{"formula": "ordered Hf0.5Ti1.5CN", "sg": "P4/mmm", "case": "neutral Hf on the Ti site (next to 4 C and 2 N), 32 atoms/cell", "xc": "optB88-vdW", "electronic density of states near the Fermi level (within about 0.4 eV) [states/eV per atom]": 0.308}
{"formula": "Pd3Cu2In", "sg": "Cmmm", "case": "(010) facet, 18.5 Å thin film", "xc": "GGA-PBEsol", "surface energy γ [J/m^2]": 1.41}
{"formula": "HgZnO2", "sg": "I-42d", "case": "(110) surface, 5.3 Å film", "xc": "GGA-PBEsol", "electron affinity [eV]": 4.69}
{"formula": "MnRuSe2", "sg": "P-4m2", "xc": "HSE06+D3(BJ)", "remark": "doubtful", "highest spin moment of any atom [Bohr magnetons]": 3.842}
{"formula": "Nb2W2MoC5", "sg": "P3m1", "xc": "r²SCAN", "unit-cell parameter a [Å]": 2.964, "cell parameter along the c axis [Å]": 14.27}
{"formula": "EuGa4", "sg": "I4/mmm", "xc": "HISS", "electronic density of states near the Fermi level (within about 0.2 eV) [states/eV per atom]": 0.153, "electron spin polarization in an energy window around E_F [%]": 9.50, "highest spin moment of any atom [Bohr magnetons]": 6.988}
{"formula": "GaSnBi", "case": "(110) film, approx. thickness 12 Å, Zn instead of the outermost Ga", "xc": "HSE", "remark": "doubtful", "electronic density of states near the Fermi level (within about 0.2 eV) [states/eV per atom]": 0.485}
{"formula": "SrCaNi3", "sg": "P3m1", "case": "(11-20) facet, 6.0 Å thin film", "xc": "WC", "electronic density of states near the Fermi level (within about 0.2 eV) [states/eV per atom]": 1.141, "electron spin polarization in an energy window around E_F [%]": -29.94, "highest spin moment of any atom [Bohr magnetons]": 0.413}
{"formula": "Ti2NiB2", "sg": "P4/mbm", "case": "Al substituting for Ni, 1 in 8", "xc": "HISS", "electronic density of states near the Fermi level (within about 0.4 eV) [states/eV per atom]": 0.273}
{"formula": "MgSc2Pd3", "sg": "P-3m1", "case": "(10-10) facet, 7.9 Å thin film", "xc": "WC", "workfunction [eV]": 3.19}
{"formula": "BaGeAs", "sg": "P-6m2", "xc": "r²SCAN", "unit-cell parameter a [Å]": 4.616, "cell parameter along the c axis [Å]": 4.744, "calculated density [g/cc]": 5.404, "mean nearest-neighbor separation [Å]": 2.966, "smallest interatomic separation [Å]": 2.665}
{"formula": "Rh8Pt", "sg": "I4/mmm", "case": "(100) facet, 8.1 Å thin film", "xc": "GGA-PBEsol", "surface energy γ [J/m^2]": 2.84}
{"formula": "Li2PbF6", "sg": "P-31m", "case": "(11-20) surface, 5.0 Å film", "xc": "HISS", "electron affinity [eV]": 5.55}
{"formula": "Mo2CrMn3", "sg": "R-3m", "case": "vanadium-on-Cr substitution, 1 out of 4", "xc": "optPBE-vdW", "remark": "doubtful: it includes the strain energy of another functional's geometry", "substitution energy E_sub [eV]": -0.19}
{"formula": "Zr2TiZn3", "sg": "P4/mmm", "case": "(101) facet, 6.1 Å thin film", "xc": "r²SCAN", "electronic density of states near the Fermi level (within about 0.2 eV) [states/eV per atom]": 1.245}
{"formula": "Mn2CoNi", "sg": "C2/m", "xc": "r²SCAN", "average volume per atom [A^3/atom]": 10.2}
{"formula": "NdCo2B2", "sg": "I4/mmm", "case": "(100) facet, 3.5 Å thin film", "xc": "PBEsol+SOC", "electronic density of states near the Fermi level (within about 0.2 eV) [states/eV per atom]": 1.781, "highest spin moment of any atom [Bohr magnetons]": 2.991, "magnitude of the largest atomic orbital magnetic moment [Bohr magnetons]": 2.102}
{"formula": "U2Cu4As5", "sg": "I4/mmm", "case": "(101) facet, 3.9 Å thin film", "xc": "PBEsol+SOC", "remark": "doubtful", "net magnetization [μ_B/atom]": 0.14}
{"formula": "Sr4O3F2", "sg": "C2/m", "case": "(010) facet, 7.2 Å thin film", "xc": "r²SCAN", "calculated band gap [eV]": 2.47}
{"formula": "YNiAl5", "sg": "P4/mmm", "case": "Hf-on-Y substitution, dopant: Hf, 16.7%", "xc": "r²SCAN", "unit-cell parameter a [Å]": 4.182, "cell parameter along the c axis [Å]": 6.779, "avg. dopant–NN distance (12 neighbors) [Å]": 2.914, "relative variation of the volume per atom [%]": -1.288}
{"formula": "Pb3CdS2Te2", "sg": "Pm", "xc": "GGA-PBEsol", "Voigt–Reuss–Hill shear modulus [GPa]": 21.77, "aggregate Young's modulus Y (VRH) [GPa]": 56.79, "ν_H": 0.304}
{"formula": "MgLaAgSi2", "sg": "I-4m2", "case": "(100) facet, 8.5 Å thin film", "xc": "HSE", "electronic density of states near the Fermi level (within about 0.2 eV) [states/eV per atom]": 0.446}
{"formula": "Zr6IrSb2", "sg": "P-62m", "case": "As-on-Sb substitution, dopant: As, 16.7%", "xc": "r²SCAN", "unit-cell parameter a [Å]": 7.828, "cell parameter along the c axis [Å]": 3.657, "avg. dopant–NN distance (9 neighbors) [Å]": 2.927, "relative variation of the volume per atom [%]": -1.413}
{"formula": "beta-MoB2", "sg": "R-3m", "case": "Co-on-Mo substitution, 1 out of 8", "xc": "r²SCAN", "unit-cell parameter a [Å]": 3.003, "cell parameter along the c axis [Å]": 20.78, "avg. dopant–NN distance (10 neighbors) [Å]": 2.331, "relative variation of the volume per atom [%]": -1.113}